Simulation summary

## amorphous InGaZnO4, Zn atom (bonded to 4 O; 3.97 Å from the defect) at an O vacancy (charge +2; the missing O was bonded to 2 In and 1 Zn; nearest metals In at 2.2 Å, Ga at 2.4 Å, Zn at 2.7 Å, Ga at 3.0 Å and In at 3.0 Å)
DFT-r2SCAN results
remark: not checked against measurements; a learned potential made the glass; without the cell's charged background, about 0.2 eV higher per unit of positive charge; with the core hole its sign may differ
Zn 1s BE shift (initial state only) vs. mean Zn BE of the defect-free film: 0.09 eV
initial-state ΔBE(Zn 1s) vs. the same atom without the defect: 0.04 eV